{"formula": "melt-quenched amorphous InGaZnO4 (quench rate 270 K/ps)", "case": "Zn atom (bonded to 4 O; 2.33 Å from the defect) at interstitial H (charge +1; as a hydroxyl; nearest metals Zn at 2.3 Å, In at 2.5 Å, Zn at 2.8 Å, In at 2.9 Å and Zn at 3.1 Å)", "xc": "LAK on r2SCAN geometries", "remark": "such values missed their lab check; a learned potential made the glass", "⁶⁷Zn quadrupolar coupling constant C_Q [MHz]": 19.7}